Formula & System & Functional & Remark & out-of-plane polar shift between the cation and anion sublattices at cation layer 1 [angstrom] & out-of-plane polar shift between the cation and anion sublattices at cation layer 2 [angstrom] & out-of-plane polar shift between the cation and anion sublattices at cation layer 3 [angstrom] & out-of-plane polar shift between the cation and anion sublattices at cation layer 4 [angstrom] & out-of-plane polar shift between the cation and anion sublattices at cation layer 5 [angstrom] & out-of-plane polar shift between the cation and anion sublattices at cation layer 6 [angstrom] \\
\hline
a shorted capacitor of polar (Pca21) Hf0.5Zr0.5O2 (111) between Ru(0001) electrodes & 6 cation planes thick, ordered alloy, hcp Ru strained to fit the film, abrupt single-domain model, polarization counted from cubic fluorite, polarized from bottom to top, with one added O atom in the top electrode, one per 45 Å², neutral cell, planes counted from the interface that the polarization points away from & r2SCAN+rVV10 & not checked against measurements & 0.15 & 0.18 & 0.18 & 0.18 & 0.17 & 0.22 \\
short-circuited MIM structure (insulator: wurtzite AlN(0001), electrodes: CoSi$_{2}$(110)) & 8 cation planes thick, fluorite-type CoSi2 strained to fit the film, abrupt single-domain model, planes counted from the interface that the polarization points away from & r2SCAN+rVV10 & not checked against measurements & 0.59 & 0.60 & 0.61 & 0.60 & 0.60 & 0.61 \\